{"formula": "bare W(110) slab", "case": "reaction HfCl4 → HfCl3* + Cl* at a full inhibitor layer of acetone (bound by acetone → C3H5O* + ½ H2; 4.7 per nm²), 1.48 nm² cell, gas at 10 Pa", "xc": "transition-state theory on rev-vdW-DF2//r²SCAN+rVV10", "remark": "not checked against measurements; from a constrained structure, not a true saddle; the product can fall back, so it assumes a further step that takes 1 s; the top may be a constrained point on the way into the layer; with estimated vibrations", "log10 of the net rate per site in s⁻¹, ignoring competing reactions (150 °C)": -13.0, "log10 of the net rate per site in s⁻¹, ignoring competing reactions (250 °C)": -13.2, "log10 of the net rate per site in s⁻¹, ignoring competing reactions (350 °C)": -13.3}
{"formula": "dried non-crystalline SiO2 featuring exposed, strained Si sites and free OH groups at an areal density of 1.4 nm⁻²", "case": "reaction O-H* + HfCl4 → O-HfCl3* + HCl, 1.45 nm² cell, gas at 10 Pa", "xc": "transition-state theory on HSE06-D3(BJ)//r²SCAN+rVV10", "remark": "r2SCAN+rVV10 missed its lab check on sticking probabilities; a lower path may exist; one patch of a glass that a learned potential made; the slab has a lower form; with estimated vibrations", "log10 of the net rate per site in s⁻¹, ignoring competing reactions (150 °C)": 2.4, "log10 of the net rate per site in s⁻¹, ignoring competing reactions (250 °C)": 3.3, "log10 of the net rate per site in s⁻¹, ignoring competing reactions (350 °C)": 2.8, "log10 of the net rate per site in s⁻¹, ignoring competing reactions (450 °C)": 2.4}
{"formula": "a-HfO2 with an OH site density of 6.7 sites/nm²", "case": "reaction [C2H2N3]* + HfCp(NMe2)3 → NMe2* + [C2H2N3]Hf(C5H5)(NMe2)2* (HfCp(NMe2)3 = (cyclopentadienyl)tris(dimethylamido)hafnium) at a full inhibitor layer of 1,2,4-triazole (bound by triazole + OH* → C2H2N3* + H2O; 4.2 per nm²), less one molecule per cell,, 1.19 nm² cell, gas at 10 Pa", "xc": "transition-state theory on optB88-vdW//r²SCAN+rVV10", "remark": "not checked against measurements; an unconfirmed saddle; one patch of a glass that a learned potential made; the product can fall back, so it assumes a further step that takes 1 s; with estimated vibrations", "log10 of the net rate per site in s⁻¹, ignoring competing reactions (150 °C)": -10.6, "log10 of the net rate per site in s⁻¹, ignoring competing reactions (250 °C)": -11.2, "log10 of the net rate per site in s⁻¹, ignoring competing reactions (350 °C)": -12.4}
{"formula": "bare Cu(111) slab", "case": "reaction AlHMe2 → AlMe2* + H* (AlHMe2 = hydridodimethylaluminium) at a full inhibitor layer of butanethiol (bound by BuSH → C4H9S* + ½ H2; 6.1 per nm²), 1.48 nm² cell, gas at 10 Pa", "xc": "transition-state theory on optB88-vdW//r²SCAN+rVV10", "remark": "not checked against measurements; assumes that the H is carried off; from a constrained structure, not a true saddle; the top may be a constrained point on the way into the layer; with estimated vibrations", "log10 of the net rate per site in s⁻¹, ignoring competing reactions (150 °C)": -23.9, "log10 of the net rate per site in s⁻¹, ignoring competing reactions (250 °C)": -19.2, "log10 of the net rate per site in s⁻¹, ignoring competing reactions (350 °C)": -16.0}
{"formula": "β-Si3N4(0001) with 6.0 OH and 6.0 NH per nm², carrying the product of Ru(chd)(CO)3 → Ru(chd)(CO)2* + CO", "case": "reaction Ru(chd)(CO)2* + H2 → RuH(CO)2(chd·H)* (and then RuC8H10O2 leaves to the gas), 1.50 nm² cell, gas at 10 Pa", "xc": "transition-state theory on optB88-vdW//r²SCAN+rVV10", "remark": "not checked against measurements; a higher saddle may lie on the way; a lower path may exist; an unconfirmed saddle; an upper limit; the adsorbed and transition states count from slightly different forms of the surface; the reference surface relaxed to a lower form; the saddle may be that of another motion; the slab has a lower form; with estimated vibrations", "log10 of the net rate per site in s⁻¹, ignoring competing reactions (150 °C)": -8.5, "log10 of the net rate per site in s⁻¹, ignoring competing reactions (250 °C)": -6.3, "log10 of the net rate per site in s⁻¹, ignoring competing reactions (350 °C)": -4.8, "log10 of the net rate per site in s⁻¹, ignoring competing reactions (450 °C)": -3.7}
{"formula": "bare TiN(100) slab", "case": "reaction Ru(tmm)(CO)3 → Ru(tmm)(CO)2* + CO* (Ru(tmm)(CO)3 = tricarbonyl(trimethylenemethane)ruthenium) at a full inhibitor layer of benzaldehyde (bound by benzaldehyde → benzaldehyde*; 2.2 per nm²), less one molecule per cell,, 1.78 nm² cell, gas at 10 Pa", "xc": "transition-state theory on r²SCAN+rVV10", "remark": "not checked against measurements; a higher saddle may lie on the way; from a constrained structure, not a true saddle; the product can fall back, so it assumes a further step that takes 1 s; with estimated vibrations", "log10 of the net rate per site in s⁻¹, ignoring competing reactions (150 °C)": -3.6, "log10 of the net rate per site in s⁻¹, ignoring competing reactions (250 °C)": -5.5, "log10 of the net rate per site in s⁻¹, ignoring competing reactions (350 °C)": -6.8}
{"formula": "bare Ru(0001) slab", "case": "reaction Si(OH)(OtBu)3 → Si(OH)(OtBu)2* + OtBu* (Si(OH)(OtBu)3 = tris(tert-butoxy)(hydroxy)silane) at a full inhibitor layer of butanethiol (bound by BuSH → C4H9S* + ½ H2; 5.7 per nm²), less one molecule per cell,, 1.57 nm² cell, gas at 10 Pa", "xc": "transition-state theory on optB88-vdW//r²SCAN+rVV10", "remark": "not checked against measurements; from a constrained structure, not a true saddle; the final products' energy is unknown; with estimated vibrations", "log10 of the net rate per site in s⁻¹, ignoring competing reactions (150 °C)": -75.8, "log10 of the net rate per site in s⁻¹, ignoring competing reactions (250 °C)": -62.1, "log10 of the net rate per site in s⁻¹, ignoring competing reactions (350 °C)": -52.8}